Sn12Rh4La (space group Im-3)
functional: DFT-r2SCAN
E_f: -0.32 eV/atom

strontium diiodide (space group P42/m)
functional: r²SCAN+rVV10
E_f: -1.88 eV/atom
observed: SrI2 (Pbca): formation enthalpy -135.5 kcal/mol, or -1.959 eV/atom (298 K)

RbCuBr3 (space group Pbcn)
functional: DFT-r2SCAN
E_f: -1.06 eV/atom

Pt4OsFe2Mn3 (space group P4/mmm)
functional: DFT-PBE
E_f: -0.29 eV/atom

LaTiB2O6 (space group P-1)
functional: DFT-r2SCAN
E_f: -3.09 eV/atom

Nb4Ti (space group I4/m)
functional: DFT-r2SCAN
E_f: 0.02 eV/atom

Cs3TaTe4 (space group R3c)
functional: DFT-r2SCAN
E_f: -1.03 eV/atom

Co2Li3Si2 (space group R-3m)
functional: DFT-r2SCAN
E_f: -0.30 eV/atom

Na2CuMnF6 (space group P21/c)
functional: DFT-r2SCAN
E_f: -2.64 eV/atom

BaZnSbP (space group P4/nmm)
functional: DFT-r2SCAN
E_f: -0.82 eV/atom

Ta4Co2O13 (space group C2/m)
functional: r²SCAN+U
E_f: -2.62 eV/atom

HgCr2Se3S (space group Imm2)
functional: DFT-r2SCAN
E_f: -0.73 eV/atom